Simulation summary

Calculations on SrTiO₃ (perovskite, 8 f.u. cell, 6 La in place of Sr, 6 Al in place of Ti) (one quasi-random cell, stress-free) with DFT (PBEsol) (remark: not checked against measurements) yield a ΔE vs. 0.25 SrTiO₃ (perovskite) + 0.75 LaAlO₃ (perovskite) of 38.2 meV per formula unit.